gaseous Al(vinyl)2, name: divinylaluminium; ωB97M-V//ωB97X-D3(BJ) (remark: not checked against measurements); vertical IP: 7.03 eV; ionization energy (adiabatic): 6.11 eV; electron affinity at the fixed neutral geometry: 0.78 eV; adiabatic EA: 1.21 eV; VDE (anion): 1.50 eV
gaseous Mo(CO)3(PH3), name: tricarbonyl(phosphine)molybdenum; r2SCAN-D4//ωB97X-D3(BJ) (remark: not checked against measurements); vertical IP: 7.90 eV; ionization energy (adiabatic): 7.67 eV; electron affinity at the fixed neutral geometry: 1.15 eV; adiabatic EA: 1.35 eV; VDE (anion): 1.38 eV
gaseous GeCl3(OCH2CF3), name: trichloro(2,2,2-trifluoroethoxy)germane; r2SCAN-D4//ωB97X-D3(BJ) (remark: not checked against measurements); vertical IP: 10.74 eV; ionization energy (adiabatic): 10.30 eV; electron affinity at the fixed neutral geometry: 0.49 eV; adiabatic EA: 2.12 eV; VDE (anion): 3.69 eV
gaseous Al(acac), name: (acetylacetonato)aluminium; ωB97M-V//ωB97X-D3(BJ) (remark: not checked against measurements); vertical IP: 7.36 eV; ionization energy (adiabatic): 6.89 eV; electron affinity at the fixed neutral geometry: 0.21 eV; adiabatic EA: 0.59 eV; VDE (anion): 0.95 eV
gaseous GeH3(NEtMe), name: (ethylmethylamino)germane; ωB97M-V//ωB97X-D3(BJ) (remark: not checked against measurements); vertical IP: 8.25 eV; ionization energy (adiabatic): 7.61 eV
gaseous SnCl2(OiPr), name: dichloro(isopropoxo)tin; r2SCAN-D4//ωB97X-D3(BJ) (remark: not checked against measurements); vertical IP: 8.83 eV; electron affinity at the fixed neutral geometry: 2.77 eV; adiabatic EA: 3.67 eV; VDE (anion): 4.17 eV
gaseous PdBr, name: palladium monobromide; r2SCAN-D4//ωB97X-D3(BJ) (remark: not checked against measurements; includes a large, rough spin-orbit shift); vertical IP: 9.14 eV; ionization energy (adiabatic): 9.13 eV
gaseous Mo(iPrCp)2, name: bis(isopropylcyclopentadienyl)molybdenum; ωB97M-V//ωB97X-D3(BJ); vertical IP: 5.73 eV; ionization energy (adiabatic): 5.62 eV
gaseous HfBr(NMe2)3, name: bromotris(dimethylamido)hafnium; B2GP-PLYP-D3(BJ)//ωB97X-D3(BJ) (remark: not checked against measurements); vertical IP: 8.15 eV; ionization energy (adiabatic): 7.45 eV
gaseous CoMe, name: methylcobalt; ωB97M-V//ωB97X-D3(BJ) (remark: not checked against measurements); vertical IP: 7.63 eV; ionization energy (adiabatic): 7.62 eV; electron affinity at the fixed neutral geometry: 0.45 eV
gaseous CH2FCHF, name: 1,2-difluoroethyl radical; CCSD(T)//ωB97X-D3(BJ) (remark: not checked against measurements); vertical IP: 9.48 eV; electron affinity at the fixed neutral geometry: 0.28 eV; adiabatic electron affinity (optimised anion fragmented but still loosely held together): 2.20 eV; anion VDE (anion is a weakly bound complex of fragments): 4.25 eV
gaseous GeBr2I, name: dibromoiodogermyl radical; B2GP-PLYP-D3(BJ)//ωB97X-D3(BJ) (remark: not checked against measurements); vertical IP: 8.67 eV; ionization energy (adiabatic): 7.86 eV; adiabatic EA: 3.75 eV
gaseous P4, name: tetraphosphorus; CCSD(T)//ωB97X-D3(BJ); vertical IP: 9.72 eV
gaseous ReBr2, name: rhenium dibromide; r2SCAN-D4//ωB97X-D3(BJ) (remark: not checked against measurements); vertical IP: 8.79 eV; ionization energy (adiabatic): 8.48 eV; electron affinity at the fixed neutral geometry: 1.96 eV; adiabatic EA: 1.97 eV; VDE (anion): 2.00 eV
gaseous SnCl3(NH2), name: amidotrichlorotin; ωB97M-V//ωB97X-D3(BJ) (remark: not checked against measurements); vertical IP: 10.72 eV; ionization energy (adiabatic): 9.71 eV; electron affinity at the fixed neutral geometry: 0.59 eV; adiabatic EA: 2.02 eV; VDE (anion): 3.55 eV
gaseous Mo(allyl)3, name: tris(allyl)molybdenum; ωB97M-V//ωB97X-D3(BJ) (remark: not checked against measurements); vertical IP: 6.89 eV; electron affinity at the fixed neutral geometry: 0.98 eV; adiabatic EA: 1.27 eV; VDE (anion): 1.74 eV